Computed values

1. Ir7V (Fm-3m, No. 225), neutral vanadium vacancy (Vac_V), supercell of 32 atoms: LDA DOS within ~0.4 eV of EF 0.871 states/eV per atom
2. HfCo2Si2 (I4/mmm, No. 139), Ge at the Co position (Ge_Co), 1 out of 10: BLYP DOS within ~0.4 eV of EF 0.562 states/eV per atom
3. A15 AuTa3, Ag at the Au position (Ag_Au), 1 out of 8: r²SCAN DOS within ~0.4 eV of EF 1.071 states/eV per atom
4. Pb4Th5 (P6_3/mcm, No. 193), Cd at the Pb position (Cd_Pb) (8-fold site), 1 out of 16: r2SCAN+SOC DOS within ~0.4 eV of EF 0.767 states/eV per atom
5. L12 Co3Ti (Pm-3m, No. 221), Bi at the Ti position (Bi_Ti), 1 out of 8: r²SCAN (remark: doubtful) DOS within ~0.4 eV of EF 0.831 states/eV per atom, spin polarization near the Fermi level -72.80 %, net magnetic moment of the simulation cell (spin only) 24.38 μ_B, maximum spin magnetic moment on a single atom 1.383 μ_B
6. RuB2 (Pmmn, No. 59), Lu at the Ru position (Lu_Ru), 1 out of 8: r2SCAN+SOC DOS within ~0.4 eV of EF 0.269 states/eV per atom
7. InCo2Ta (Fm-3m, No. 225), Sn at the In position (Sn_In), doped with 25% tin: LAK DOS within ~0.4 eV of EF 0.143 states/eV per atom, spin polarization near the Fermi level 83.35 %, net magnetic moment of the simulation cell (spin only) 9 μ_B, maximum spin magnetic moment on a single atom 1.392 μ_B
8. L12 Ru3Nb: HSE06 DOS within ~0.4 eV of EF 0.849 states/eV per atom
9. Sc7Cl12 (R-3, No. 148): mBEEF DOS within ~0.4 eV of EF 0.719 states/eV per atom
10. ZnNi4Y2As3 (P-4m2, No. 115): r2SCAN-L DOS within ~0.4 eV of EF 0.556 states/eV per atom
11. Al2Cu3CoHf2 (P3m1, No. 156), neutral Al-on-Cu antisite defect (Al_Cu) (next to 3 Al, 1 Co, 3 Cu and 4 Hf), supercell of 32 atoms: optB88-vdW DOS within ~0.4 eV of EF 0.451 states/eV per atom
12. Nb2PdS6 (C2/m, No. 12): MS-PBEl DOS within ~0.4 eV of EF 0.129 states/eV per atom
13. InPd (Pm-3m, No. 221), W at the In position (W_In), 1 out of 16: r²SCAN DOS within ~0.4 eV of EF 0.456 states/eV per atom
14. Sn3Zr5Si (P6_3/mcm, No. 193), neutral Sn vacancy (V_Sn), supercell of 36 atoms: r2SCAN+SOC DOS within ~0.4 eV of EF 0.624 states/eV per atom
15. Al4TaHf (F-43m, No. 216), Zr at the Hf position (Zr_Hf), 1 out of 4: PBEsol DOS within ~0.4 eV of EF 0.460 states/eV per atom
16. RhCo2Pt (P4/mmm): PBEsol DOS within ~0.4 eV of EF 1.383 states/eV per atom, spin polarization near the Fermi level -23.48 %, maximum spin magnetic moment on a single atom 1.793 μ_B
17. Sr3Ag8In3 (C2/m), neutral In vacancy (next to 6 Ag and 2 In), 28-atom cell: PBEsol DOS within ~0.4 eV of EF 0.434 states/eV per atom
18. Al2Ni2RhIrTi2 (P-4m2, No. 115), neutral Ti-on-Al antisite defect (Ti_Al), supercell of 32 atoms: r²SCAN DOS within ~0.4 eV of EF 0.759 states/eV per atom
19. Pt3SeS3Te2 (P3m1, No. 156), neutral Te vacancy (V_Te) (site 2 of 2), supercell of 36 atoms: SG4 DOS within ~0.4 eV of EF 0.331 states/eV per atom
20. Mg6InAl (P4/mmm), Cd substituting for Mg (next to 4 In and 8 Mg), 1 in 24: r²SCAN DOS within ~0.4 eV of EF 0.390 states/eV per atom
21. MgRh2Si (Cmcm), neutral Rh vacancy, 24-atom cell: rev-vdW-DF2 DOS within ~0.4 eV of EF 0.501 states/eV per atom
22. NbTi7N8 (R-3m, No. 166), H at the N position (H_N) (site 2 of 4), doped with 12.5% hydrogen: rev-vdW-DF2 DOS within ~0.4 eV of EF 0.401 states/eV per atom
23. CrIrTlO6 (P312, No. 149), neutral interstitial F (F_i), supercell of 27 atoms: PBEsol DOS within ~0.4 eV of EF 0.595 states/eV per atom, spin polarization near the Fermi level 20.53 %, maximum spin magnetic moment on a single atom 1.298 μ_B
24. NiFeTe, freestanding sheet: HSE06 (remark: doubtful: the cell's symmetry or starting geometry may have kept it from a lower structure) DOS within ~0.4 eV of EF 0.322 states/eV per atom, spin polarization near the Fermi level -33.02 %, maximum spin magnetic moment on a single atom 3.328 μ_B
25. Pd2AuSn4 (C2/m): PBEsol DOS within ~0.4 eV of EF 0.360 states/eV per atom
26. B2 AlRu, As at the Ru position (As_Ru), 1 out of 16: rev-vdW-DF2 DOS within ~0.4 eV of EF 0.625 states/eV per atom
27. Au4Ca3Sr (P4/mmm, No. 123), neutral Ca vacancy (V_Ca) (site 2 of 3), supercell of 32 atoms: PBEsol DOS within ~0.4 eV of EF 0.598 states/eV per atom
28. Hf2Sc7 (P-31m, No. 162), Y at the Sc position (Y_Sc) (next to 2 Hf and 10 Sc), doped with 4.76% yttrium: PBEsol DOS within ~0.4 eV of EF 1.528 states/eV per atom
29. Pd6S (P-31c, No. 163): r2SCAN-L DOS within ~0.4 eV of EF 0.644 states/eV per atom
30. SnPd2Te3Se3 (Cm, No. 8), neutral Se vacancy (V_Se) (next to 2 Pd and 1 Sn), supercell of 27 atoms: HSE03 DOS within ~0.4 eV of EF 0.389 states/eV per atom
31. Cr4TaSc (F-43m, No. 216), Hf at the Sc position (Hf_Sc), 1 out of 4: HSE06 DOS within ~0.4 eV of EF 0.382 states/eV per atom
32. Al6AuPd5 (P2/m, No. 10), neutral Au-on-Pd antisite defect (Au_Pd) (site 2 of 3), supercell of 24 atoms: PBEsol DOS within ~0.4 eV of EF 0.254 states/eV per atom